DFT results

crystal  space group  case  method  result
wolframite-type MgWO4 (0 1 0)  P2/c  atoms: as cut, against: InP  band alignment (HSE06, as a correction to r²SCAN+U)  HSE06 conduction band offset relative to InP 1.95 eV; valence-band discontinuity ΔE_v seen by holes from InP (HSE06 hybrid functional) 1.56 eV; HSE06 limiting barrier height for carriers from InP 1.56 eV
zircon-type TaBO4 (1 0 1)  -  -  band alignment (HSE06, as a correction to r²SCAN)  HSE06 conduction band offset relative to InP 1.27 eV; valence-band discontinuity ΔE_v seen by holes from InP (HSE06 hybrid functional) 2.63 eV; minimum carrier injection barrier from InP at the lowest-energy surface in HSE06 1.27 eV